At the LDA level, a two-dimensional crystal of hafnium titanium sulfide (Hf2TiS6) in No. 12 (layer count 1) shows a hole effective mass mh* harmonically averaged over directions of 0.187 m_0.
At the PBE level, CdZn5TeS2Se3 in No. 8 shows a hole effective mass mh* harmonically averaged over directions of 0.288 m_0.
According to r2SCAN+D3(BJ), a two-dimensional crystal of beta-ZrNCl (2-layer stack) has a hole effective mass mh* harmonically averaged over directions of 1.396 m_0.
At the PBE level, SnGeSi2O8 in No. 5 shows a hole effective mass mh* harmonically averaged over directions of 3.720 m_0, a G_Hill of 22.82 GPa, a Young's modulus (Voigt–Reuss–Hill average) of 46.66 GPa, a largest normal-mode wavenumber at the simulation cell's Brillouin-zone center of 1056 cm⁻¹ and a mixing energy relative to GeSiO4 and SnSiO4 in the C2221 structure of 1.384 meV/atom.
At the rSCAN level, cubic perovskite CsCdBr3 (remark: doubtful) shows a hole effective mass mh* harmonically averaged over directions of 1.242 m_0.
According to TPSS, ordered K0.25Rb0.75H in No. 221 has a hole effective mass mh* harmonically averaged over directions of 0.932 m_0.
According to r2SCAN, YScN2 in P4/mmm has a hole effective mass mh* harmonically averaged over directions of 0.365 m_0.
At the PBE level, copper cadmium titanium sulfide (Cu2CdTiS4) in No. 121 shows a hole effective mass mh* harmonically averaged over directions of 1.046 m_0.